Ge₂BiSb₃Te₈ (Pm), under biaxial strain of +1% in the (001) plane by rev-vdW-DF2 -> strain-induced change in total energy 1.285 meV per atom, average in-plane stress (tensile positive) 0.663 GPa
BiSbTe3, sheet, -1.5% uniaxial strain in its plane, at right angles to a shortest lattice vector by CHGNet 0.3.0 (machine-learned potential) -> strain-induced change in total energy 0.333 meV per atom, in-plane uniaxial stress (+ tensile, − compressive) -0.223 N/m
In2O3 (P3121), +1% biaxial strain in the (11-20) plane, other dimensions held by r²SCAN -> strain-induced change in total energy 2.380 meV per atom, average in-plane stress (tensile positive) 3.535 GPa
ordered Hg₀.₂Zn₀.₈S₀.₆Se₀.₄ (Cm), under biaxial strain of +2% in the (0001) plane by Stillinger-Weber (force field) -> strain-induced change in total energy 6.300 meV per atom, average in-plane stress (tensile positive) 2.340 GPa
GeSi5N8 (Pm), +2.4% uniaxial strain along [001] by MACE-MPA-0 (machine-learned potential) -> strain-induced change in total energy 6.090 meV per atom, uniaxial stress (tension positive) 7.572 GPa
MoTe₂, isolated sheet, +4.8% uniaxial strain along the shortest lattice vector, other dimensions fixed by MACE-MPA-0 (machine-learned potential) -> strain-induced change in total energy 23.09 meV per atom, in-plane uniaxial stress (+ tensile, − compressive) 3.970 N/m
ordered Ba₀.₅Sr₀.₅Zr₀.₅Ti₀.₅O₃ (Pmm2), under biaxial strain of +1.5% in the (001) plane by r²SCAN -> strain-induced change in total energy 6.036 meV per atom, average in-plane stress (tensile positive) 4.659 GPa
C, isolated sheet, biaxially strained in plane by -3% by PET-OMat-S (machine-learned potential) -> strain-induced change in total energy 64.97 meV per atom, mean in-plane 2D stress (positive = tensile) -14.25 N/m
purple plague (AuAl₂) (Fm-3m), uniaxially strained by +0.8% along [001] by PET-OMat-S (machine-learned potential) -> strain-induced change in total energy -0.042 meV per atom, uniaxial stress (tension positive) -0.115 GPa
Ga₆PAs₅ (P3m1), under biaxial strain of +2.4% in the (10-10) plane by GFN1-xTB (tight binding) -> strain-induced change in total energy 9.692 meV per atom, average in-plane stress (tensile positive) 2.644 GPa
GaP (R-3m), under biaxial strain of -0.75% in the (0001) plane by DFT-LDA -> strain-induced change in total energy 1.439 meV per atom, average in-plane stress (tensile positive) -1.521 GPa
WGa₂B₂ (Imm2), under biaxial strain of -0.8% in the (100) plane by GGA-PBE -> strain-induced change in total energy 1.814 meV per atom, average in-plane stress (tensile positive) -2.785 GPa
Hf₃TaTi₂N₆ (C2/m), under biaxial strain of -4.5% in the (001) plane by PET-OMAD-S (machine-learned potential) -> strain-induced change in total energy 79.62 meV per atom, average in-plane stress (tensile positive) -28.30 GPa
InSbSeTe₂, isolated sheet, biaxially strained in plane by +1% by GGA-PBE -> strain-induced change in total energy 1.094 meV per atom, mean in-plane 2D stress (positive = tensile) 0.742 N/m
ordered Ga₀.₅Al₀.₅P (R3m), under biaxial strain of +2.4% in the (0001) plane by DFT-LDA -> strain-induced change in total energy 13.75 meV per atom, average in-plane stress (tensile positive) 4.457 GPa
zinc-blende GaSb (F-43m), +3% biaxial strain in the (001) plane, other dimensions held by GGA-PBEsol -> strain-induced change in total energy 16.46 meV per atom, average in-plane stress (tensile positive) 3.035 GPa
ScCu₂InO₄ (C2/m), under biaxial strain of +2% in the (010) plane by MACE-MPA-0 (machine-learned potential) -> strain-induced change in total energy 8.127 meV per atom, average in-plane stress (tensile positive) 4.674 GPa
ZnSnO₃ (R3c), uniaxially strained by +0.75% along [0001] by rigid-ion Morse (force field) -> strain-induced change in total energy 0.475 meV per atom, uniaxial stress (tension positive) 1.834 GPa
ordered CdSe₀.₅Te₀.₅ (P3m1), under biaxial strain of +0.75% in the (0001) plane by GGA-PBE -> strain-induced change in total energy 0.689 meV per atom, average in-plane stress (tensile positive) 0.521 GPa
Au₃Cu₂Ag₃ (P-4m2), under biaxial strain of -1.5% in the (001) plane by EAM (force field) -> strain-induced change in total energy 2.621 meV per atom, average in-plane stress (tensile positive) -1.856 GPa
Bi₂Te₂S, isolated sheet, biaxially strained in plane by +1% by PET-OMAD-S+D3(BJ) (machine-learned potential) -> strain-induced change in total energy 1.340 meV per atom, mean in-plane 2D stress (positive = tensile) 0.708 N/m
ordered W₀.₅Mo₀.₅S₁.₇₅Te₀.₂₅ (P3m1), under biaxial strain of +0.75% in the (0001) plane by PET-OMAD-S+D3(BJ) (machine-learned potential) -> strain-induced change in total energy 1.659 meV per atom, average in-plane stress (tensile positive) 2.063 GPa
ordered Zr₀.₂₅Ti₀.₇₅O₂ (P-4m2), under biaxial strain of +1.2% in the (001) plane by GGA-PBE -> strain-induced change in total energy 2.714 meV per atom, average in-plane stress (tensile positive) 3.071 GPa
ordered ZnS₀.₂Te₀.₈ (R3m), under biaxial strain of +2.4% in the (0001) plane by Stillinger-Weber (force field) -> strain-induced change in total energy 10.66 meV per atom, average in-plane stress (tensile positive) 2.507 GPa